According to PW6B95-D3(BJ)//ωB97X-D3(BJ), the reactant complex (RC) for the ligand-exchange reaction NbBr5 + Al(CH3)3 → Nb(CH3)Br4 + Al(CH3)2Br in the gas phase (singlet) (remark: not checked against measurements) has a H(298 K) − ΣH(free reactants, 298 K) of -32.8 kJ mol⁻¹.